TaWMo4CuIr [No. 25], (010) biaxial strain, ε_∥ = +3%, ε_⊥ = 0 by HSE06 (remark: doubtful: the average over energy may be far from the value at the Fermi level itself, and can even change the other way) => DOS within ~0.2 eV of E_F 0.635 states/eV per atom
TaMoRuRh5 [No. 25] by r2SCAN => DOS within ~0.2 eV of E_F 0.512 states/eV per atom
VMoTaO6 [P42nm] by r2SCAN (remark: not the ground state; doubtful) => volumetric mass density 7.140 g cm⁻³, mean nearest-neighbour distance 1.951 angstrom, cell length a 4.818 angstrom, unit-cell edge length c 8.492 angstrom, ⟨d⟩ from the Mo site to its 6 NNs 2.034 angstrom
P2TeS8 [No. 12] by HSE06+D3 => cell length a 9.470 angstrom, b-axis length 11.14 angstrom, unit-cell edge length c 6.018 angstrom, volumetric mass density 2.458 g cm⁻³, mean nearest-neighbour distance 2.088 angstrom, conventional unit-cell parameter β 108.4 deg
CaFeRhP2 [C2] by r2SCAN-L => DOS within ~0.4 eV of E_F 0.499 states/eV per atom
Rb2TlCl5 [No. 107], constrained to the Cs2TlCl5 lattice by TM => absorption edge at α = 10 μm⁻¹ 3.019 eV, reflectance R at λ = 589 nm 9.696 %, refractive index n (λ = 589 nm) 1.904, extinction coefficient k at 589 nm 0.000, refractive index n (λ = 193 nm) 1.959, extinction coefficient k at 193 nm 0.193
PtSi2O4 [No. 14] by evGW@r2SCAN => absorption edge at α = 10 μm⁻¹ 4.649 eV, reflectance R at λ = 589 nm 14.04 %, refractive index n (λ = 589 nm) 2.198, extinction coefficient k at 589 nm 0.000, refractive index n (λ = 193 nm) 2.475, extinction coefficient k at 193 nm 0.567
Ni3Sb [No. 194] by MS1 => DOS within ~0.2 eV of E_F 0.723 states/eV per atom